Simulation summary

Within r2SCAN+rVV10, a (010) slab of Bi2 Br7 Cs1 (#2) (Br termination above Br and Cs, from the bulk band edges) is found to have an electron affinity χ of 3.7 eV.
Within HSE06 hybrid DFT, the (102) surface of Cu[B(OH)4]Cl (P4/n) (ending in half a plane of H over O (out of OH), half a plane of Cu2O2H2Cl2, H (out of OH), BO, O, half a plane of H and 2 H, from the bulk band edges) is found to have an electron affinity χ of 3.6 eV.
A (11-1) slab of lutetium niobate (LuNbO4) (#13) (O termination above 2 O, from the bulk band edges) was studied in r2SCAN meta-GGA, where its electron affinity χ equals 3.7 eV.
Within r2SCAN+rVV10, a (001) slab of Cl1 Cu1 H3 O3 Zn1 (#11) (Cl termination above 3 H, from the bulk band edges) is found to have an electron affinity χ of 3.9 eV.
Within r2SCAN+rVV10, a (011) slab of iodine oxide trifluoride (IOF3) (#19) (F termination above F and F, from the bulk band edges) is found to have an electron affinity χ of 4.4 eV.
A (100) slab of C8H10K2N2Zn (#15) (half a layer of K termination above H, from the bulk band edges) was studied in r2SCAN+rVV10, where its electron affinity χ equals 0.7 eV.
Within r2SCAN+rVV10, a (100) slab of Ag1 F12 Ta2 (#2) (F termination above 2 F, from the bulk band edges) is found to have an electron affinity χ of 8.3 eV.
A (10-3) slab of Ca4 Nb2 O9 (#14) (O termination above CaNb2O4, from the bulk band edges) was studied in r2SCAN meta-GGA, where its electron affinity χ equals 2.2 eV.
A (001) slab of F10 Nb1 Sb1 (#2) (F termination above F and F, from the bulk band edges) was studied in HSE06 hybrid DFT, where its electron affinity χ equals 4.9 eV.
Within r2SCAN meta-GGA, a (100) slab of Ba2 F1 In1 O3 (#129) (Ba2 F1 In1 O3 termination above Ba2 F1 In1 O3, from the bulk band edges) is found to have an electron affinity χ of 1.0 eV.
A (100) slab of Mn1 O8 Pd2 Zn2 (#12) (Zn termination above 4 O, from the bulk band edges) was studied in r2SCAN meta-GGA, where its electron affinity χ equals 5.4 eV.
Within HSE06 hybrid DFT, a (11-1) slab of monoclinic praseodymium scandium borate (3 O termination above ScO, from the bulk band edges) (remark: 4f levels left out) is found to have an electron affinity χ of 1.4 eV.
The (20-1) surface of SrNb2O6 (C2/m) (ending in O over Nb, from the bulk band edges) was studied in r2SCAN meta-GGA, where its electron affinity χ equals 5.5 eV.
Within r2SCAN+rVV10, a (001) slab of Ag2 In2 S1 Se3 (#5) (Se termination above In, from the bulk band edges) is found to have an electron affinity χ of 5.2 eV.
Within r2SCAN meta-GGA, a (01-1) slab of O9 P3 Ru1 (#2) (O termination above P, from the bulk band edges) is found to have an electron affinity χ of 6.5 eV.
A (11-1) slab of Cu1 O6 Rh1 Sr3 (#15) (Sr termination above Sr and 2 O, from the bulk band edges) was studied in r2SCAN meta-GGA, where its electron affinity χ equals 2.5 eV.